{"compound": "a-In-Ga-O (cation ratio In:Ga = 1:2)", "system": "metal with a share of the trapped electrons at an O vacancy holding one H (charge -1; with two electrons trapped on metals)", "method": "HSE06 on r2SCAN geometries", "remark": "such values missed their lab check; a learned potential made the glass; some sites aren't minima in HSE06; some sites include a lasting rearrangement of the glass; most sites are probably less stable than at charge +1", "arithmetic mean of the unsigned ⁷¹Ga quadrupole couplings C_Q (eQV_zz/h) at 17 such gallium sites [MHz]": 23.8, "⁷¹Ga nuclear quadrupole coupling constant C_Q (smallest absolute value, 17 sites with Ga in that position) [MHz]": 12.5, "maximum magnitude of C_Q(⁷¹Ga) over 17 such Ga sites [MHz]": 44.8, "std. dev. (1σ) of abs(C_Q) for ⁷¹Ga over 17 sites where the atom is Ga [MHz]": 9.8}
{"compound": "a-Ga-Zn-O (cation ratio Ga:Zn = 1:2)", "system": "nearest metal to an H on metal at an O vacancy holding two H (charge +2)", "method": "LAK on r2SCAN geometries", "remark": "such values missed their lab check; a learned potential made the glass", "arithmetic mean of the unsigned ⁷¹Ga quadrupole couplings C_Q (eQV_zz/h) at 4 such gallium sites [MHz]": 16.7, "⁷¹Ga nuclear quadrupole coupling constant C_Q (smallest absolute value, 4 sites with Ga in that position) [MHz]": 11.7, "maximum magnitude of C_Q(⁷¹Ga) over 4 such Ga sites [MHz]": 19.5, "std. dev. (1σ) of abs(C_Q) for ⁷¹Ga over 4 sites where the atom is Ga [MHz]": 3.5}